DFT-r2SCAN predicts that VGeO4 (I41md) has a volume of 9.6 Å³/atom. PET-OMAD-S (machine-learned potential) predicts that Ti4IrRh (P4/mmm) has a volume of 14.9 Å³/atom. DFT-r2SCAN predicts that CaTaNi4Pd2 (P-4m2) has a volume of 14.0 Å³/atom. PET-MAD-S 1.6+D3(BJ) (machine-learned potential) gives ZnCd3Sn4As6Sb2 (P1) a volume of 28.6 Å³/atom.